r2SCAN+rVV10 run on monoclinic Ag7Bi8As9 (space group Pm, No. 6) finished: magnetic moment = 0.0 μB/atom
r2SCAN meta-GGA run on Fe2PdAl2B2 (space group Cmmm) finished: magnetic moment = 0.0 μB/atom
r2SCAN+D4 run on trigonal Ge4Te5 (space group P-3m1, No. 164) finished: magnetic moment = 0.0 μB/atom
r2SCAN+rVV10 run on InGa3S5 (space group C2) finished: magnetic moment = 0.0 μB/atom
r2SCAN meta-GGA run on Li9Ti20N30 (space group C2) finished: magnetic moment = 0.0 μB/atom
r2SCAN meta-GGA run on RhPd4Ga2Al4 (space group P-3m1) finished: magnetic moment = 0.0 μB/atom
r2SCAN meta-GGA run on orthorhombic Y2Os3Si5 (space group Pnnm, No. 58) finished: magnetic moment = 0.0 μB/atom
r2SCAN meta-GGA run on monoclinic HfSiPO2N3 (space group P2_1/c, No. 14) finished: magnetic moment = 0.0 μB/atom
HSE06+D3 run on orthorhombic InClF2 (space group Cmcm, No. 63) finished: magnetic moment = 0.0 μB/atom
r2SCAN meta-GGA run on Al2CO (space group I-42d) finished: magnetic moment = 0.0 μB/atom
r2SCAN+rVV10 run on Cu3SiTe4 (space group I-42m) finished: magnetic moment = 0.0 μB/atom
r2SCAN meta-GGA run on monoclinic BaCuGe (space group C2/m, No. 12) finished: magnetic moment = 0.0 μB/atom